First-principles data

* Cs₃YF₆ (space group R3̄): r²SCAN E_f -3.56 eV/atom
* MgVSiO₄ (space group Imma): r²SCAN net spin moment 0.00 μB/atom
* LuRu₂P₂ (space group I4/mmm): r²SCAN E_f -1.08 eV/atom
* Bi₃O₃(OH)F₂ (space group P1): HSE06 with spin-orbit coupling bandgap calculated using HSE06 with SOC 3.79 eV, HSE06 spin-splitting energy ΔE at the VBM 73 meV, HSE06 spin splitting at the conduction band minimum 326 meV, HSE06 conduction-band-edge Rashba constant 1.32 eV Å, HSE06 single-axis weight of the spin polarisation at the bottom of the conduction band 85 %, HSE06 overall share of conduction-band-edge spins along a single axis 85 %
* SiAs (silicon monoarsenide) (space group P2/m): r²SCAN E_f -0.10 eV/atom
* KNb₃O₈ (potassium triniobate) (space group P2₁/m): r2SCAN+rVV10 bulk modulus K 70 GPa
* hexagonal gadolinium trihydroxide: GGA-PBE E_f -1.91 eV/atom
* Rb(ClO₄)Ne (space group P6₃mc): r²SCAN atomic volume 17.8 Å3/atom
* LiSbO₃ (lithium metaantimonate) (space group R3̄): an optimally tuned hybrid with spin-orbit coupling computed bandgap energy 5.55 eV
* MnThTa2O6 (space group Imm2): r2SCAN+U E_f -2.98 eV/atom
* LaSbSe (space group Pnma): r2SCAN+rVV10 atomic volume 27.9 Å3/atom
* MnSn₂O₆ (space group P4₂/mnm): GGA-PBE elastic shear modulus 92.2 GPa, modulus of elasticity 237 GPa
* Na6BiH2Br (space group P63/mmc): a fit to the RPA's screening (on r2SCAN's bands) inverse screening length 1.04 Å⁻¹
* EuOCl (europium oxide chloride) (space group R3̄m): r²SCAN computed bandgap energy 0.24 eV
* Na₂H(OH) (space group Pnma): GGA-PBE atomic volume 13.8 Å3/atom
* KCrF₄ (space group P4/mbm): r2SCAN+U calculated density 3.23 g cm⁻³, energy relative to competing phases 19 meV atom⁻¹